Calculated properties

| crystal | symmetry | case | theory | magnetic moment per atom [Bohr magnetons per atom] |
|---|---|---|---|---|
| Cs$_6$FeNiO$_5$ | Cm, #8 | - | PBE+U | 0.2 |
| CoF$_3$ | R-3c, #167 | - | DFT (r2SCAN) | 1.0 |
| Mn$_2$Al$_2$PbSi | P4mm, #99 | spins ferromagnetic | rSCAN | 0.7 |
| GdNb$_6$PbSn$_4$ | R-3m, #166 | - | PBE+U | 0.6 |